Relaxed structures from a DFT study of these cases:
- As on Ga's site with added H near the interface of Al2O3 on cation-terminated In0.5Ga0.5As(001)
- As on Ga's site near the interface of Al2O3 on cation-terminated In0.5Ga0.5As(001)

They can include metastable forms and reference structures, such as a clean host or a free molecule. Learned potentials proposed many of the starting structures, and made any amorphous part.

A periodic cell (Al58As49Ga27H3In28O98, charge -1), relaxed in r2SCAN:
263
Lattice="11.849 0 0 0 11.7451 0 0.4268 0.5867 31.418" pbc="T T T"
In 6.522 5.635 0.011
In 0.467 0.102 0.073
Ga 9.089 3.124 0.078
O 7.911 10.626 0.113
Ga 2.67 3.312 0.236
In 11.435 6.613 0.266
In 6.146 0.07 0.446
Ga 8.989 9.291 0.839
Ga 2.92 9.168 0.854
As 4.38 4.747 1.495
As 10.271 4.687 1.609
As 7.651 1.819 1.654
As 7.527 7.498 1.696
As 1.678 1.675 1.813
As 1.558 7.468 1.818
As 10.562 10.777 1.894
As 4.429 10.639 1.983
In 11.888 3.205 3.128
In 5.906 3.269 3.072
Ga 8.884 6.065 3.142
Ga 9.027 0.367 3.227
Ga 3.105 6.079 3.188
In 6.005 8.978 3.268
In 0.102 9.111 3.328
Ga 3.004 0.348 3.377
As 1.686 4.629 4.626
As 7.512 4.69 4.609
As 10.315 7.486 4.578
As 7.627 10.549 4.611
As 4.44 1.797 4.7
As 10.291 1.855 4.721
As 4.344 7.603 4.71
As 1.698 10.562 4.792
Ga 8.966 8.975 5.989
In 6.091 0.345 6.142
Ga 8.846 3.286 6.128
In 0.103 6.12 6.126
In 11.848 0.284 6.175
Ga 3.02 3.203 6.162
In 5.97 6.13 6.156
Ga 3.059 9.1 6.223
As 10.37 10.291 7.446
As 1.642 1.738 7.643
As 7.652 1.804 7.599
As 4.381 4.667 7.629
As 10.319 4.681 7.601
As 1.723 7.563 7.627
As 7.608 7.61 7.58
As 4.463 10.598 7.614
H 8.679 0.547 8.799
In 6.048 3.216 9.021
Ga 3.051 0.278 9.089
In 11.876 3.201 9.132
Ga 3.065 6.124 9.095
Ga 8.991 6.163 9.075
In 11.954 9.017 9.057
In 6.018 9.076 9.062
As 9.569 11.378 9.692
As 4.437 1.771 10.53
As 1.632 10.578 10.536
As 1.676 4.696 10.557
As 7.601 4.732 10.552
As 4.419 7.604 10.56
As 10.354 7.585 10.591
As 10.367 1.887 10.814
As 7.561 10.363 10.763
Ga 3.008 9.086 11.947
In 6.07 0.373 12.029
Ga 3.059 3.239 11.984
In 11.975 0.318 12.128
Ga 8.996 3.396 12.101
In 11.964 6.146 12.087
In 6.042 6.179 12.067
Ga 8.969 8.929 12.155
As 4.421 10.537 13.345
As 1.729 1.841 13.528
As 7.658 1.863 13.507
As 4.426 4.676 13.488
As 1.685 7.676 13.546
As 10.331 10.493 13.507
As 10.383 4.729 13.644
As 7.647 7.527 13.68
Ga 3.123 0.284 14.768
Ga 9.009 0.309 14.886
Ga 3.065 6.147 14.925
In 5.995 9.165 14.895
In 5.984 3.219 15.014
In 11.96 3.227 15.112
In 11.824 9.013 15.072
Ga 9.04 6.089 15.171
As 1.63 10.726 16.211
As 7.47 10.793 16.307
As 4.523 1.499 16.353
As 4.505 7.591 16.383
As 10.382 1.599 16.501
As 1.785 4.74 16.493
As 7.646 4.546 16.575
As 10.4 7.489 16.735
Ga 2.91 9.079 17.413
Ga 8.768 9.154 17.509
Ga 3.081 2.938 17.623
In 6.422 6.477 17.795
In 0.44 0.504 18.016
Ga 8.896 2.841 18.012
O 1.544 8.025 18.163
In 6.1 0.425 18.277
In 0.504 6.213 18.303
O 7.389 8.194 18.397
O 1.634 2.148 18.583
O 7.874 1.514 18.932
O 4.349 3.357 18.945
H 9.683 3.708 19.032
O 2.823 10.053 19.097
O 8.755 10.203 19.137
O 3.384 6.045 19.514
O 4.347 0.726 19.604
Al 1.37 9.014 19.591
O 5.737 10.271 19.682
O 0.748 4.65 19.768
Al 4.599 4.866 19.783
O 6.086 5.862 19.795
Al 7.232 9.328 19.763
O 11.517 9.36 19.838
O 11.685 11.786 19.957
Al 1.174 2.981 20.065
Al 10.213 10.669 20.127
Al 4.058 10.813 20.145
O 11.818 6.986 20.483
Al 4.397 2.272 20.567
Al 8.043 1.496 20.745
O 11.493 2.525 20.818
O 6.301 2.225 20.895
Al 3.122 6.838 20.996
O 2.29 8.346 20.952
O 9.607 0.518 21.118
O 2.623 2.953 21.085
O 7.221 8.238 21.199
Al 0.487 5.537 21.252
Al 11.033 8.366 21.339
O 4.781 4.048 21.371
Al 6.224 6.74 21.36
O 9.62 9.575 21.422
O 8.592 3.12 21.5
Al 11.454 0.868 21.629
O 3.223 10.641 21.806
Al 10.322 3.305 21.937
Al 6.733 3.712 21.904
O 7.372 11.941 21.909
O 2.153 5.684 21.997
O 4.576 6.952 21.987
O 4.331 1.229 22.169
O 10.985 4.929 22.232
O 1.278 0.942 22.382
Al 3.097 4.097 22.43
O 6.953 5.461 22.357
O 9.919 7.413 22.467
Al 8.52 8.576 22.494
O 0.365 9.072 22.525
Al 2.183 9.271 22.472
Al 6.013 1.109 22.594
Al 9.009 11.504 22.797
Al 2.904 12.132 22.811
O 10.892 11.462 23.033
O 11.039 2.335 23.244
O 6.545 2.715 23.353
Al 10.3 6.048 23.485
O 1.63 3.761 23.6
O 2.906 8.116 23.634
O 4.184 4.762 23.694
O 8.572 9.983 23.671
Al 1.068 2.074 23.787
Al 3.829 6.572 23.8
O 7.63 7.703 23.827
Al 11.831 10.241 23.82
O 8.859 1.182 23.936
Al 7.289 6.006 24.045
O 1.813 10.346 24.075
O 8.971 5.191 24.236
O 6.193 0.47 24.36
O 2.822 1.302 24.353
O 11.776 6.373 24.433
Al 7.354 1.787 24.59
Al 1.204 5.118 24.721
O 5.308 6.823 24.722
Al 10.336 1.681 24.888
Al 8.194 8.95 25.093
Al 2.421 8.991 25.098
O 12.116 1.453 25.225
Al 5.063 4.646 25.235
O 6.82 4.794 25.244
O 2.65 5.953 25.244
O 11.038 9.561 25.232
O 6.371 9.552 25.379
O 9.493 7.571 25.551
Al 8.557 4.147 25.703
Al 11.421 7.776 25.704
O 10.258 3.361 25.773
Al 6.098 11.233 25.837
Al 3.717 1.463 25.877
Al 5.415 8.168 25.887
O 4.654 3.023 25.955
O 7.849 2.527 26.054
O 1.263 8.318 26.211
O 3.747 8.761 26.214
O 9.767 0.5 26.256
O 1.055 4.304 26.299
O 4.591 11.799 26.524
O 8.604 9.706 26.689
Al 10.299 10.511 26.693
Al 0.763 1.045 26.832
O 4.549 5.359 26.89
Al 2.639 5.105 27.012
O 11.158 6.562 27.044
O 2.417 1.488 27.115
Al 11.439 3.661 27.082
Al 9.393 6.652 27.052
O 6.589 7.473 27.068
O 12.117 11.172 27.055
O 8.737 5.044 27.248
O 6.967 12.053 27.188
Al 8.477 1.282 27.357
Al 2.616 8.091 27.593
Al 4.875 3.659 27.728
O 11.564 2.06 27.855
O 1.933 6.448 27.975
Al 7.639 8.839 28.027
Al 5.614 6.332 28.115
O 3.124 3.807 28.196
O 10.833 9.447 28.196
Al 5.435 12.094 28.345
Al 12.122 6.199 28.446
O 4.179 7.553 28.397
O 6.057 9.709 28.418
O 4.932 2.083 28.453
O 8.785 2.664 28.523
O 6.276 4.614 28.463
O 8.874 7.467 28.458
Al 12.228 10.402 28.61
Al 8.018 4.219 28.713
O 11.761 4.487 28.677
O 1.975 9.517 28.679
Al 3.1 1.948 28.754
O 9.262 12.047 28.797
O 3.729 11.894 29.133
Al 10.599 1.383 29.224
Al 5.203 8.563 29.419
Al 10.001 8.476 29.453
O 8.444 9.508 29.508
O 6.202 7.116 29.724
O 11.442 7.185 29.667
O 11.77 11.753 29.714
Al 3.035 10.47 29.758
Al 8.099 11.169 29.779
O 6.537 12.021 29.815
O 1.724 2.118 29.894
Al 0.647 3.525 30.014
O 8.325 4.75 30.42
O 10.899 2.659 30.548
O 4.188 9.374 30.573
H 4.122 3.23 30.677
O 1.504 4.649 31.04
O 10.475 8.827 31.164
O 2.142 10.771 31.236

A periodic cell (Al58As49Ga27H3In28O98, charge -1), relaxed in r2SCAN:
263
Lattice="11.849 0 0 0 11.7451 0 0.4268 0.5867 31.418" pbc="T T T"
In 6.537 5.636 0.015
In 0.479 0.106 0.073
Ga 9.113 3.134 0.084
O 7.947 10.64 0.104
Ga 2.685 3.315 0.233
In 11.461 6.619 0.266
In 6.18 0.075 0.443
Ga 9.015 9.301 0.838
Ga 2.941 9.173 0.86
As 4.403 4.744 1.507
As 10.296 4.7 1.618
As 7.676 1.825 1.659
As 7.551 7.508 1.694
As 1.704 1.679 1.814
As 1.582 7.47 1.824
As 10.585 10.782 1.906
As 4.475 10.634 1.977
In 0.072 3.22 3.129
In 5.945 3.279 3.082
Ga 8.918 6.094 3.148
Ga 9.047 0.378 3.232
Ga 3.134 6.084 3.196
In 6.033 8.971 3.286
In 0.132 9.117 3.337
Ga 3.065 0.36 3.354
As 1.72 4.633 4.637
As 7.544 4.716 4.613
As 10.338 7.513 4.603
As 7.675 10.536 4.627
As 4.486 1.8 4.712
As 10.337 1.845 4.72
As 4.373 7.593 4.732
As 1.787 10.553 4.751
In 6.051 0.23 6.134
In 0.105 0.267 6.12
Ga 8.939 3.341 6.093
In 0.132 6.135 6.126
Ga 8.998 8.98 6.064
Ga 3.058 3.205 6.174
In 6.008 6.141 6.187
Ga 3.083 9.093 6.244
As 10.427 10.37 7.435
As 7.499 1.95 7.489
As 1.674 1.752 7.64
As 4.4 4.68 7.647
As 10.355 4.7 7.621
As 1.691 7.607 7.649
As 7.598 7.641 7.627
As 4.477 10.548 7.683
H 10.276 1.508 7.866
As 9.296 0.658 8.724
Ga 3.06 0.287 9.089
Ga 3.078 6.17 9.096
Ga 8.993 6.178 9.07
In 11.897 9.045 9.107
In 5.974 3.246 9.169
In 11.97 3.27 9.151
In 6.096 9.135 9.222
As 1.637 10.571 10.538
As 4.43 1.706 10.606
As 1.726 4.746 10.585
As 7.623 4.735 10.575
As 4.428 7.612 10.574
As 10.322 7.585 10.617
As 7.751 10.554 10.607
As 10.41 1.914 10.743
Ga 3.047 3.221 12.009
Ga 2.993 9.064 11.969
In 6.109 11.96 12.016
In 11.907 0.251 12.097
Ga 8.972 3.321 12.108
In 11.942 6.143 12.098
In 6.032 6.175 12.091
Ga 8.873 9.009 12.076
As 4.378 10.521 13.373
As 1.653 1.819 13.493
As 7.614 1.818 13.503
As 4.416 4.66 13.503
As 10.287 10.468 13.513
As 10.361 4.697 13.625
As 1.661 7.663 13.561
As 7.642 7.553 13.658
Ga 3.068 0.283 14.757
Ga 8.993 0.309 14.89
Ga 3.051 6.135 14.933
In 5.971 9.15 14.9
In 5.97 3.195 15.02
In 11.935 3.216 15.115
Ga 9.014 6.079 15.143
In 11.797 9.006 15.076
As 1.604 10.714 16.22
As 4.491 1.479 16.343
As 7.456 10.778 16.309
As 4.491 7.576 16.393
As 10.366 1.589 16.512
As 1.77 4.722 16.493
As 7.634 4.535 16.567
As 10.38 7.466 16.725
Ga 2.896 9.069 17.413
Ga 8.756 9.139 17.509
Ga 3.072 2.926 17.626
In 6.415 6.462 17.796
In 0.427 0.495 18.024
Ga 8.88 2.835 18.014
O 1.534 8.011 18.166
In 6.089 0.408 18.271
In 0.488 6.202 18.298
O 7.379 8.18 18.402
O 1.627 2.136 18.589
O 7.859 1.504 18.935
O 4.344 3.345 18.947
H 9.659 3.704 19.039
O 2.814 10.041 19.098
O 8.75 10.187 19.14
O 3.387 6.036 19.516
O 4.345 0.714 19.606
Al 1.363 8.999 19.594
O 5.728 10.256 19.686
O 0.746 4.644 19.769
Al 4.598 4.854 19.784
O 6.087 5.847 19.799
Al 7.225 9.316 19.765
O 11.51 9.35 19.84
O 11.68 11.774 19.966
Al 1.17 2.974 20.068
Al 10.207 10.659 20.13
Al 4.051 10.801 20.145
O 11.815 6.981 20.487
Al 4.393 2.262 20.57
Al 8.036 1.488 20.747
O 11.489 2.517 20.82
O 6.296 2.217 20.903
Al 3.122 6.83 20.997
O 2.287 8.336 20.955
O 9.601 0.511 21.121
O 2.619 2.945 21.089
O 7.22 8.228 21.204
Al 0.487 5.531 21.253
Al 11.03 8.36 21.343
O 4.778 4.04 21.374
Al 6.224 6.73 21.362
O 9.618 9.569 21.429
O 8.589 3.113 21.504
Al 11.451 0.859 21.631
O 3.219 10.632 21.808
Al 10.32 3.299 21.939
Al 6.732 3.705 21.908
O 7.368 11.934 21.915
O 2.153 5.677 21.999
O 4.576 6.945 21.99
O 4.327 1.221 22.173
O 10.985 4.922 22.234
O 1.276 0.934 22.386
Al 3.099 4.09 22.432
O 6.953 5.454 22.362
O 9.918 7.407 22.473
Al 8.519 8.571 22.499
O 0.364 9.068 22.527
Al 2.182 9.262 22.473
Al 6.01 1.105 22.598
Al 9.006 11.5 22.802
Al 2.902 12.122 22.815
O 10.889 11.459 23.041
O 11.038 2.332 23.248
O 6.542 2.712 23.359
Al 10.304 6.041 23.487
O 1.633 3.755 23.604
O 2.906 8.109 23.637
O 4.186 4.756 23.697
O 8.571 9.978 23.677
Al 1.069 2.069 23.789
Al 3.833 6.567 23.801
O 7.632 7.697 23.835
Al 11.831 10.237 23.822
O 8.857 1.18 23.94
Al 7.293 6 24.049
O 1.814 10.341 24.078
O 8.975 5.186 24.24
O 6.191 0.468 24.366
O 2.824 1.294 24.357
O 11.779 6.368 24.437
Al 7.352 1.785 24.596
Al 1.209 5.114 24.724
O 5.31 6.817 24.728
Al 10.339 1.675 24.887
Al 8.198 8.944 25.099
Al 2.424 8.987 25.1
O 12.119 1.45 25.228
Al 5.067 4.642 25.237
O 6.825 4.79 25.249
O 11.042 9.556 25.237
O 2.654 5.948 25.25
O 6.375 9.546 25.386
O 9.497 7.566 25.557
Al 8.562 4.142 25.706
Al 11.425 7.771 25.706
O 10.261 3.355 25.777
Al 6.102 11.227 25.84
Al 3.722 1.457 25.879
Al 5.419 8.162 25.892
O 4.659 3.018 25.958
O 7.852 2.523 26.062
O 1.267 8.313 26.216
O 3.751 8.757 26.218
O 9.772 0.495 26.254
O 1.06 4.3 26.302
O 4.596 11.795 26.531
O 8.61 9.701 26.696
Al 10.305 10.507 26.697
Al 0.768 1.041 26.834
O 4.557 5.353 26.895
Al 2.645 5.101 27.015
O 11.163 6.558 27.048
O 2.422 1.481 27.118
Al 11.444 3.657 27.084
Al 9.399 6.646 27.056
O 6.595 7.468 27.073
O 12.12 11.169 27.06
O 6.973 12.048 27.191
O 8.745 5.037 27.253
Al 8.486 1.275 27.355
Al 2.621 8.088 27.596
Al 4.883 3.654 27.73
O 11.572 2.058 27.859
O 1.94 6.444 27.98
Al 7.647 8.832 28.033
Al 5.622 6.325 28.119
O 3.13 3.801 28.198
O 10.84 9.443 28.201
Al 5.444 12.09 28.349
Al 12.129 6.195 28.448
O 4.186 7.549 28.4
O 6.067 9.704 28.425
O 4.941 2.08 28.459
O 8.806 2.655 28.532
O 6.287 4.607 28.467
O 8.882 7.461 28.465
Al 12.231 10.403 28.616
Al 8.03 4.211 28.718
O 11.768 4.483 28.68
O 1.979 9.515 28.687
Al 3.108 1.943 28.755
O 9.274 12.037 28.788
O 3.738 11.89 29.138
Al 10.597 1.389 29.224
Al 5.21 8.558 29.422
Al 10.011 8.471 29.458
O 8.451 9.499 29.517
O 6.207 7.11 29.73
O 11.448 7.177 29.672
O 11.775 11.756 29.719
Al 3.042 10.467 29.762
Al 8.113 11.163 29.775
O 6.553 12.019 29.816
O 1.738 2.117 29.901
Al 0.66 3.525 30.014
O 8.34 4.747 30.424
O 10.913 2.661 30.554
O 4.196 9.37 30.576
H 4.143 3.248 30.674
O 1.517 4.651 31.04
O 10.498 8.833 31.164
O 2.159 10.775 31.247

A periodic cell (Al58As49Ga27H3In28O98, net moment 1 μB), relaxed in r2SCAN:
263
Lattice="11.849 0 0 0 11.7451 0 0.4268 0.5867 31.418" pbc="T T T"
In 6.542 5.625 0.011
In 0.48 0.111 0.055
Ga 9.118 3.132 0.091
O 7.925 10.62 0.112
Ga 2.68 3.31 0.23
In 11.461 6.609 0.264
In 6.17 0.07 0.441
Ga 9.008 9.291 0.834
Ga 2.936 9.172 0.856
As 4.402 4.74 1.511
As 10.29 4.708 1.64
As 7.674 1.817 1.658
As 7.554 7.489 1.71
As 1.707 1.669 1.818
As 1.577 7.467 1.825
As 10.579 10.783 1.892
As 4.466 10.632 1.985
In 0.078 3.222 3.115
In 5.947 3.273 3.072
Ga 9.046 0.372 3.221
Ga 3.132 6.081 3.19
Ga 8.914 6.094 3.184
In 6.022 8.957 3.275
In 0.12 9.116 3.316
Ga 3.062 0.358 3.365
As 1.719 4.631 4.636
As 7.538 4.69 4.64
As 10.332 7.545 4.639
As 7.664 10.531 4.618
As 4.494 1.801 4.72
As 10.335 1.846 4.708
As 4.363 7.589 4.735
As 1.77 10.539 4.754
In 6.031 0.193 6.126
In 0.124 0.304 6.095
Ga 8.949 3.316 6.107
In 0.126 6.127 6.118
Ga 8.952 9 6.088
Ga 3.063 3.211 6.168
In 5.999 6.14 6.183
Ga 3.07 9.082 6.242
As 7.513 1.885 7.518
As 10.438 10.411 7.456
As 1.687 1.755 7.638
As 10.35 4.697 7.62
As 1.675 7.603 7.649
As 7.585 7.633 7.638
As 4.404 4.674 7.651
As 4.456 10.536 7.683
H 10.307 1.53 7.844
As 9.356 0.671 8.712
Ga 3.058 0.284 9.092
In 0.141 3.286 9.126
Ga 3.071 6.165 9.099
Ga 8.989 6.172 9.071
In 11.907 9.037 9.14
In 5.967 3.233 9.182
In 6.076 9.127 9.215
As 1.654 10.562 10.545
As 4.417 1.703 10.611
As 1.717 4.748 10.597
As 7.62 4.726 10.568
As 4.428 7.599 10.58
As 10.313 7.582 10.616
As 7.74 10.586 10.557
As 10.435 1.883 10.715
Ga 3.043 3.223 12.016
Ga 8.879 9.041 12.048
Ga 3.001 9.051 11.98
In 6.103 11.966 12.015
Ga 8.946 3.295 12.094
In 6.032 6.163 12.097
In 11.937 6.152 12.111
In 11.928 11.958 12.12
As 4.386 10.514 13.37
As 1.646 1.824 13.493
As 7.608 1.808 13.506
As 4.413 4.656 13.506
As 10.284 10.462 13.518
As 10.361 4.67 13.598
As 7.643 7.572 13.626
As 1.662 7.662 13.567
Ga 3.07 0.281 14.754
Ga 8.995 0.307 14.899
Ga 3.052 6.133 14.942
In 5.975 9.146 14.908
In 5.965 3.195 15.029
In 11.932 3.218 15.13
Ga 9.012 6.078 15.115
In 11.8 9.002 15.089
As 1.608 10.713 16.215
As 4.492 1.472 16.342
As 7.458 10.777 16.309
As 4.495 7.57 16.394
As 10.37 1.583 16.514
As 1.772 4.722 16.497
As 7.639 4.54 16.553
As 10.38 7.451 16.714
Ga 2.903 9.068 17.413
Ga 8.76 9.133 17.506
Ga 3.076 2.921 17.63
In 6.421 6.458 17.801
In 0.436 0.49 18.031
Ga 8.883 2.831 18.015
O 1.532 8.016 18.157
In 6.093 0.403 18.284
In 0.499 6.202 18.314
O 7.382 8.18 18.396
O 1.629 2.135 18.586
O 7.863 1.502 18.931
O 4.35 3.343 18.941
H 9.659 3.713 19.029
O 2.821 10.039 19.092
O 8.758 10.184 19.13
O 3.387 6.034 19.511
O 4.347 0.714 19.6
Al 1.367 8.999 19.592
O 5.738 10.262 19.678
O 0.75 4.638 19.769
Al 4.598 4.851 19.784
O 6.089 5.843 19.795
Al 7.233 9.314 19.766
O 11.514 9.347 19.834
O 11.685 11.771 19.965
Al 1.173 2.968 20.071
Al 10.211 10.656 20.13
Al 4.056 10.8 20.146
O 11.818 6.973 20.477
Al 4.398 2.258 20.573
Al 8.04 1.484 20.749
O 11.49 2.513 20.817
O 6.3 2.213 20.9
O 2.291 8.332 20.949
Al 3.126 6.826 20.996
O 9.604 0.504 21.119
O 2.625 2.94 21.086
O 7.223 8.224 21.2
Al 0.491 5.525 21.254
Al 11.032 8.354 21.339
O 4.781 4.036 21.372
Al 6.228 6.726 21.362
O 9.618 9.559 21.42
O 8.593 3.108 21.502
Al 11.453 0.859 21.637
O 3.222 10.627 21.802
Al 10.323 3.296 21.94
Al 6.737 3.7 21.908
O 7.371 11.931 21.917
O 2.157 5.672 21.996
O 4.58 6.94 21.987
O 4.332 1.211 22.17
O 10.99 4.918 22.234
O 1.28 0.93 22.386
Al 3.102 4.086 22.433
O 6.957 5.449 22.36
O 9.924 7.402 22.47
Al 8.523 8.565 22.498
O 0.367 9.063 22.522
Al 2.185 9.257 22.471
Al 6.013 1.098 22.604
Al 9.007 11.498 22.806
Al 2.904 12.114 22.816
O 10.891 11.453 23.038
O 11.042 2.322 23.244
O 6.546 2.707 23.359
Al 10.309 6.038 23.488
O 1.637 3.752 23.604
O 2.91 8.104 23.635
O 4.191 4.753 23.696
O 8.577 9.973 23.675
Al 1.076 2.065 23.79
Al 3.837 6.563 23.801
O 7.635 7.693 23.833
Al 11.835 10.231 23.819
O 8.859 1.177 23.944
Al 7.3 5.995 24.047
O 1.819 10.337 24.072
O 8.98 5.181 24.238
O 6.194 0.465 24.371
O 2.829 1.29 24.357
O 11.786 6.365 24.436
Al 7.354 1.783 24.601
Al 1.215 5.111 24.725
O 5.314 6.81 24.73
Al 10.344 1.672 24.888
Al 8.202 8.941 25.098
Al 2.43 8.984 25.098
O 12.123 1.449 25.23
Al 5.071 4.643 25.238
O 6.83 4.785 25.249
O 11.048 9.553 25.236
O 2.662 5.943 25.252
O 6.38 9.543 25.39
O 9.501 7.562 25.554
Al 8.567 4.138 25.705
Al 11.432 7.769 25.704
O 10.265 3.352 25.775
Al 6.103 11.223 25.844
Al 3.724 1.456 25.879
Al 5.424 8.157 25.892
O 4.661 3.018 25.962
O 7.855 2.519 26.071
O 1.273 8.312 26.215
O 3.756 8.755 26.217
O 9.777 0.492 26.258
O 1.065 4.3 26.305
O 4.599 11.795 26.537
O 8.616 9.696 26.697
Al 10.311 10.502 26.697
Al 0.77 1.042 26.836
O 4.564 5.351 26.901
Al 2.651 5.1 27.017
O 11.168 6.558 27.047
O 2.424 1.483 27.121
Al 11.447 3.659 27.082
Al 9.404 6.643 27.054
O 6.599 7.466 27.078
O 12.123 11.169 27.061
O 6.974 12.044 27.196
O 8.756 5.03 27.254
Al 8.489 1.265 27.355
Al 2.626 8.089 27.596
Al 4.889 3.654 27.732
O 11.578 2.063 27.865
O 1.946 6.445 27.982
Al 7.653 8.827 28.033
Al 5.627 6.323 28.122
O 3.135 3.802 28.205
O 10.844 9.443 28.207
Al 5.442 12.093 28.347
Al 12.135 6.196 28.444
O 4.191 7.551 28.404
O 6.078 9.703 28.438
O 4.944 2.082 28.465
O 8.839 2.648 28.54
O 6.3 4.602 28.471
O 8.887 7.454 28.465
Al 12.231 10.409 28.619
Al 8.044 4.204 28.717
O 11.772 4.486 28.681
O 1.98 9.517 28.689
Al 3.111 1.945 28.754
O 9.265 12.029 28.794
O 3.738 11.893 29.143
Al 10.572 1.41 29.217
Al 5.214 8.557 29.427
Al 10.015 8.466 29.457
O 8.456 9.489 29.524
O 6.208 7.105 29.739
O 11.454 7.174 29.675
O 11.766 11.767 29.718
Al 3.044 10.466 29.76
Al 8.104 11.152 29.774
O 6.548 12.02 29.821
O 1.747 2.125 29.913
Al 0.66 3.528 30.012
O 8.347 4.739 30.43
O 10.914 2.669 30.564
O 4.198 9.371 30.582
H 4.154 3.256 30.682
O 1.509 4.649 31.056
O 10.493 8.818 31.173
O 2.157 10.775 31.247
